DFT results

| formula | space group | functional | remark | energy of mixing from AgCl and AgBr in the Fm-3m structure [meV/atom] |
|---|---|---|---|---|
| Ag4Br3Cl | Pm-3m | PBEsol | doubtful: it includes the strain energy of another functional's geometry | 4.157 |
| Ag2BrCl | P4/mmm | HSE06 | doubtful: it includes the strain energy of another functional's geometry | 4.801 |